DFT results

We ran r2SCAN on the (110) surface of Ta4MoC4 [I4/m] (ending in half a plane of Mo over TaC) and found that its surface energy is 3.01 J/m2. We ran r²SCAN with HSE06 band edges on MoFe₂P₁₂ [Pbcn] and found that its p-type pinning level above the valence band edge is -0.08 eV and its n-type pinning energy below the conduction band minimum is -1.18 eV. We ran r²SCAN+rVV10 on a (100)-oriented MgCd₂Se₃ surface [Imm2] (MgCd₂Se₃-terminated, with MgCd₂Se₃ beneath) and found that its directionally averaged tensile surface stress is 0.2 N/m. When a Ptᵢ center in anatase (titanium dioxide) is calculated with r²SCAN with HSE06 band edges (remark: further charges may be stable), the unpaired-electron count n_unp at a net charge of +5 is 1, the unpaired-electron count n_unp at a net charge of +4 is 0.00 and the unpaired-electron count n_unp at a net charge of +2 is 0.00. We ran r²SCAN+rVV10 on InGeIBr4 [C2/m] and found that its 1L electron affinity is 4.14 eV, its monolayer thickness t (top to bottom atomic plane) is 4.27 Å, its repeat distance per layer in the bulk is 5.86 Å and its shortest interlayer contact is 3.38 Å. When the (010) surface of CrH16C8O2Br2 [P-1] (ending in half a plane of H over half a plane of H and HC, from the bulk band edges) is calculated with r²SCAN+rVV10, the electron affinity is 1.96 eV. We ran r²SCAN+rVV10 on CdZnSn₂As₄ [I4̄] and found that its shortest Zn–As distance is 2.47 Å, its shortest Sn–As distance is 2.61 Å and its shortest Cd–As distance is 2.63 Å. When N on P's site in BaP4Te2 [Pnma] (site 8d at 0.07 0.01 0.46, in the growth that favours it most) is calculated with r²SCAN+rVV10 with HSE06 band edges (remark: further charges may be stable), the E_form (EF at midgap) is 1.68 eV. We ran HSE06 on the V(Zn)–Ga(Zn) complex in zinc oxide and found that its spin magnetic moment in the +1 charge state is 2 μ_B, its spin magnetic moment in the 0 charge state is 1 μ_B and its spin magnetic moment in the -1 charge state is 0 μ_B. When the (101) surface of Mg4Pt3Au [P4/mmm] (ending in half a plane of Pt over Mg and Pt) is calculated with r2SCAN, the work function is 3.74 eV. We ran HSE06 on a F(S) center in DyPS₄ [I4₁/acd] (Wyckoff position 32g (0.09, 0.11, 0.0)) (remark: 4f levels left out) and found that its (+/−) charge transition level above the VBM is 1.81 eV and its (+/−) charge transition level below the CBM is 1.40 eV. We ran CCSD(T) embedded in RPA+ on diffusion of interstitial Ni in molybdenum disulphide (bulk 2H, q=0) (remark: The program warned of gap_may_close; The region's orbitals weren't clearly set apart from the rest in both structures, so the two regions may not be alike; It changes RPA+ by unusually much, and no larger region or basis confirmed that; The program warned of embedding_orbital_count_uncertain and gap_may_close; this method missed its lab check) and found that its energy barrier for diffusion within the (0 0 1) plane is 1.43 eV.